Computed values

| compound | system | method | remark | result |
|---|---|---|---|---|
| amorphous InGaZnO4 of low density (5.24 g/cm³) | Ga atom (bonded to 4 O; 2.06 Å from the defect) at an O vacancy (charge +2; the missing O was bonded to 1 In, 1 Ga and 1 Zn; nearest metals Ga at 2.1 Å, In at 2.4 Å, Zn at 2.4 Å, Zn at 2.8 Å and In at 3.2 Å) | DFT-r2SCAN | not checked against measurements; a learned potential made the glass; without the cell's charged background, about 0.2 eV higher per unit of positive charge; with the core hole its sign may differ | initial-state contribution to the Ga 1s binding energy shift from the average over Ga atoms in the defect-free film -0.31 eV; defect-induced initial-state shift in the Ga 1s binding energy of the same atom 0.31 eV |
| amorphous Ga2O3 | Ga atom (bonded to 4 O; to 5 O without the defect; 3.52 Å from the defect) at an O vacancy holding one H (charge -1; as H on metal; the missing O was bonded to 3 Ga; nearest metals Ga at 1.5 Å, Ga at 1.7 Å, Ga at 2.2 Å, Ga at 2.9 Å and Ga at 3.4 Å) | DFT-r2SCAN | not checked against measurements; a learned potential made the glass; metals trap two of the electrons, and in HSE06 such forms are almost never as stable as charge +1; includes a lasting rearrangement of the glass; without the cell's charged background, about 0.2 eV higher per unit of positive charge; with the core hole its sign may differ | initial-state contribution to the Ga 1s binding energy shift from the average over Ga atoms in the defect-free film -0.22 eV; defect-induced initial-state shift in the Ga 1s binding energy of the same atom -0.24 eV |
| amorphous indium gallium zinc oxide with an atomic ratio of In:Ga:Zn = 2:1:3 | Ga atom (bonded to 4 O; 3.77 Å from the defect) at interstitial H (charge -1; as H on metal; nearest metals Zn at 1.7 Å, In at 2.0 Å, Zn at 3.0 Å, In at 3.0 Å and Zn at 3.5 Å) | DFT-r2SCAN | not checked against measurements; a learned potential made the glass; usually not the lowest form at this charge; without the cell's charged background, about 0.2 eV higher per unit of positive charge; with the core hole its sign may differ | initial-state contribution to the Ga 1s binding energy shift from the average over Ga atoms in the defect-free film 0.09 eV; defect-induced initial-state shift in the Ga 1s binding energy of the same atom -0.06 eV |
| amorphous indium gallium zinc oxide with an atomic ratio of In:Ga:Zn = 1:3:2 | Ga atom (neighbours O at 1.79, 1.81, 1.87 and 2.11 Å; nearest metal Ga at 3.13 Å; 3.92 Å from the defect) at an O vacancy (charge +2; the missing O was bonded to 3 Ga; nearest metals Ga at 1.9 Å, Ga at 1.9 Å, Ga at 2.4 Å, Zn at 2.7 Å and Zn at 3.1 Å) | DFT-r2SCAN | not checked against measurements; a learned potential made the glass; without the cell's charged background, about 0.2 eV higher per unit of positive charge; with the core hole its sign may differ | initial-state contribution to the Ga 1s binding energy shift from the average over Ga atoms in the defect-free film 0.79 eV; defect-induced initial-state shift in the Ga 1s binding energy of the same atom 1.00 eV |
| amorphous indium gallium zinc oxide with an atomic ratio of In:Ga:Zn = 2:2:1 | Ga atom (bonded to 4 O; 2.73 Å from the defect) at interstitial H (charge +1; as a hydroxyl; nearest metals In at 2.6 Å, Ga at 2.6 Å, In at 2.7 Å, Ga at 2.7 Å and Ga at 3.0 Å) | DFT-r2SCAN | not checked against measurements; a learned potential made the glass; without the cell's charged background, about 0.2 eV higher per unit of positive charge; with the core hole its sign may differ | initial-state contribution to the Ga 1s binding energy shift from the average over Ga atoms in the defect-free film 0.23 eV; defect-induced initial-state shift in the Ga 1s binding energy of the same atom 0.22 eV |
| amorphous Ga-Zn oxide (Ga:Zn = 5:1) | Ga atom (neighbours O at 1.79, 1.87, 1.87, 2.03 and 2.22 Å; nearest metal Ga at 3.11 Å), defect-free, quenched sample 1 | DFT-r2SCAN | not checked against measurements; a learned potential made the glass | initial-state contribution to the Ga 1s binding energy shift from the average over Ga atoms in the defect-free film -0.40 eV |
| amorphous indium gallium zinc oxide with an atomic ratio of In:Ga:Zn = 3:1:1 | Ga atom (bonded to 5 O; to 4 O without the defect; 3.80 Å from the defect) at an O vacancy (charge +2; the missing O was bonded to 2 In and 1 Zn; nearest metals In at 2.6 Å, In at 2.6 Å, Zn at 2.9 Å, Ga at 3.1 Å and In at 3.5 Å) | DFT-r2SCAN | not checked against measurements; a learned potential made the glass; includes a lasting rearrangement of the glass; without the cell's charged background, about 0.2 eV higher per unit of positive charge; with the core hole its sign may differ | initial-state contribution to the Ga 1s binding energy shift from the average over Ga atoms in the defect-free film 0.17 eV; defect-induced initial-state shift in the Ga 1s binding energy of the same atom -0.23 eV |
| amorphous In-Ga oxide (In:Ga = 1:5) | Ga atom (neighbours O at 1.84, 1.89, 1.96, 2.00 and 2.03 Å; nearest metal Ga at 3.07 Å; 2.43 Å from the defect) at interstitial H (charge +1; as a hydroxyl; nearest metals Ga at 2.3 Å, Ga at 2.4 Å, Ga at 2.5 Å, Ga at 2.8 Å and Ga at 3.4 Å) | DFT-r2SCAN | not checked against measurements; a learned potential made the glass; includes a lasting rearrangement of the glass; without the cell's charged background, about 0.2 eV higher per unit of positive charge; with the core hole its sign may differ | initial-state contribution to the Ga 1s binding energy shift from the average over Ga atoms in the defect-free film 0.13 eV; defect-induced initial-state shift in the Ga 1s binding energy of the same atom 0.11 eV |
| amorphous indium gallium zinc oxide with an atomic ratio of In:Ga:Zn = 1:1:4 | Ga atom (neighbours O at 1.84, 1.84 and 1.87 Å; H at 1.61 Å; nearest metal Zn at 3.19 Å; 1.61 Å from the defect) at an O vacancy holding two H (charge 0; as two H on metals; the missing O was bonded to 2 Ga and 1 Zn; nearest metals Zn at 1.9 Å, Ga at 1.9 Å, Ga at 2.1 Å, Ga at 3.0 Å and Ga at 3.1 Å) | DFT-r2SCAN | not checked against measurements; a learned potential made the glass; includes a lasting rearrangement of the glass; with the core hole its sign may differ | initial-state contribution to the Ga 1s binding energy shift from the average over Ga atoms in the defect-free film 0.02 eV; defect-induced initial-state shift in the Ga 1s binding energy of the same atom 0.29 eV |